Calculated properties

Task: estimate the N12 result for cobalt-site antimony (Sb(Co)) in fct CoPt (1 in 16).
Answer: density of states within about 0.4 eV of the Fermi level 1.210 states/eV per atom, spin polarisation near the Fermi level -61.16 % and largest spin moment on one atom 1.803 μB

Q: What does DFT (PBEsol) give for rhodium-site palladium (Pd(Rh)) in La2RhZn3 [Pmm2] (1 in 4)?
A: The density of states within about 0.4 eV of the Fermi level is 0.732 states/eV per atom.

Q: What does DFT (PBEsol) give for a neutral B-on-Al antisite in Fe6Al2B [P-62m] (27-atom cell)?
A: The density of states within about 0.4 eV of the Fermi level is 0.745 states/eV per atom, the spin polarisation near the Fermi level is -29.79 %, the net spin moment of the cell is 36.26 μB and the largest spin moment on one atom is 2.252 μB.

Q: What does r2SCAN+D3(BJ)-ATM+SOC give for WMoIrAg [Pmm2]?
A: The density of states within about 0.4 eV of the Fermi level is 0.703 states/eV per atom.

Q: What does DFT (PBEsol) give for a neutral missing scandium atom (v(Sc)) (13-fold site) in Sc3Co2Ga [P4/mmm] (24-atom cell)?
A: The density of states within about 0.4 eV of the Fermi level is 0.596 states/eV per atom, the spin polarisation near the Fermi level is 5.28 % and the largest spin moment on one atom is 0.436 μB.

Q: What does r2SCAN meta-GGA give for scandium-site titanium (Ti(Sc)) in Sc2Co3Ga [R-3m] (1 in 8)?
A: The density of states within about 0.4 eV of the Fermi level is 1.171 states/eV per atom.

Q: What does HSE06 hybrid DFT give for Ga3N2P [P3m1]?
A: The density of states within about 0.4 eV of the Fermi level is 0.040 states/eV per atom.

Q: What does HSE12s give for AlB2-type UB2?
A: The density of states within about 0.4 eV of the Fermi level is 0.556 states/eV per atom.

Task: estimate the AM05 result for MgPt5Pd2 [C2/m].
Answer: density of states within about 0.4 eV of the Fermi level 1.002 states/eV per atom

Task: estimate the DFT (PBEsol) result for rhombohedral Sb (remark: doubtful).
Answer: density of states within about 0.4 eV of the Fermi level 0.213 states/eV per atom

Q: What does r2SCAN+rVV10 give for a neutral Mn-on-Rh antisite (8-fold site) in Ti2MnRh2CuGa2 [P-4m2] (32-atom cell)?
A: The density of states within about 0.4 eV of the Fermi level is 0.412 states/eV per atom.

Task: estimate the AM05 result for A15 Mo3Sn.
Answer: density of states within about 0.4 eV of the Fermi level 0.589 states/eV per atom

Q: What does r2SCAN+D3(BJ)-ATM+SOC give for zirconium-site calcium (Ca(Zr)) (12-fold site) in Zr5Te4 [I4/m] (1 in 15)?
A: The density of states within about 0.4 eV of the Fermi level is 0.665 states/eV per atom.

Task: estimate the DFT (PBEsol) result for a neutral H interstitial in Ti3Ga [Pm-3n] (32-atom cell).
Answer: density of states within about 0.4 eV of the Fermi level 1.261 states/eV per atom

Q: What does r2SCAN meta-GGA give for silver-site cadmium (Cd(Ag)) in CrAg3Se4 [P-43m] (16.7% Cd)?
A: The density of states within about 0.4 eV of the Fermi level is 0.428 states/eV per atom, the spin polarisation near the Fermi level is 37.51 %, the net spin moment of the cell is 3.248 μB and the largest spin moment on one atom is 2.251 μB.

Task: estimate the DFT (PBEsol) result for S substituting for N (site 1 of 2) in Sc2Hf3NbN6 [C2/m] (1 in 18).
Answer: density of states within about 0.4 eV of the Fermi level 0.265 states/eV per atom

Task: estimate the HSE06 hybrid DFT result for tellurium-site chlorine (Cl(Te)) (next to 6 Te) in PbTe3 [P4/nmm] (1 in 24).
Answer: density of states within about 0.4 eV of the Fermi level 0.372 states/eV per atom

Task: estimate the r2SCAN meta-GGA result for palladium-site platinum (Pt(Pd)) in LuPd2Si2 [I4/mmm] (1 in 10).
Answer: density of states within about 0.4 eV of the Fermi level 0.450 states/eV per atom

Q: What does DFT (PBEsol) give for PdFeTe2 [P-3m1]?
A: The density of states within about 0.4 eV of the Fermi level is 0.932 states/eV per atom, the spin polarisation near the Fermi level is -17.63 % and the largest spin moment on one atom is 0.506 μB.

Task: estimate the r2SCAN+rVV10 result for VCr2AlB4 [Pmmm].
Answer: density of states within about 0.4 eV of the Fermi level 0.359 states/eV per atom

Q: What does r2SCAN+SOC give for famatinite (Cu3SbS4)?
A: The density of states within about 0.4 eV of the Fermi level is 0.240 states/eV per atom.

Q: What does r2SCAN meta-GGA give for YbNi4Cd [F-43m] (remark: 4f moments left out)?
A: The density of states within about 0.4 eV of the Fermi level is 0.886 states/eV per atom, the spin polarisation near the Fermi level is -43.86 % and the largest spin moment on one atom is 0.392 μB.

Q: What does DFT (PBEsol) give for aluminum-site tin (Sn(Al)) (site 1 of 2) in TiPd4Al3 [R-3m] (1 in 12)?
A: The density of states within about 0.4 eV of the Fermi level is 0.559 states/eV per atom.

Task: estimate the r2SCAN meta-GGA result for Fe substituting for Pd (site 1 of 3) in Pd3CuSe6 [R3] (1 in 12).
Answer: density of states within about 0.4 eV of the Fermi level 0.460 states/eV per atom